Computed values

- otherwise hydrogen-covered silicon (110) surface, reaction BH3(g) → BH2* + H* (dissociative adsorption) at two bonded surface atoms (bare Ge and bare Ge), 1.25 nm² cell: r2SCAN+rVV10 (remark: this method missed its lab check on barriers) activation barrier relative to the adsorbed state 0.08 eV, relative energy of the transition state (zero = separated reactants) -1.23 eV, reverse barrier 0.32 eV
- cyclo[CCH2CH2CHCHCH2CH2CH] adsorbed on Ir(111) precovered with 5.0 O per nm², 1.61 nm² cell: r2SCAN+rVV10//rev-vdW-DF2 (remark: the same calculation in rev-vdW-DF2 missed its lab check on clean surfaces; the clean surface's cell may differ in width) change in adsorption energy relative to the clean surface (positive = weaker binding) 0.15 eV
- gas-phase dissociation GaMe(NMe3) → GaMe + NMe3: PBE0-D3(BJ)//ωB97X-D3(BJ) (remark: not checked against measurements) dissociation energy at 0 K 0.48 eV
- OH-terminated m-HfO2(-111) (terminal OH: 2.3 nm⁻², bridging OH: 2.3 nm⁻²), surface Hf atom (bonded to 6 O, and to Br of the adsorbate; 1.6 Å below the adsorbate-free surface's top heavy atom; one of 3 alike) beside intact adsorbed HfBr4, coverage 0.76 per nm²: r2SCAN+rVV10 (remark: at best metastable, as a reacted form is lower; a bond of the surface opens) d_min(Hf–O) 2.05 Å, Hf-O bond length (max) 2.27 Å, Hf–Br(ads) bond length 2.74 Å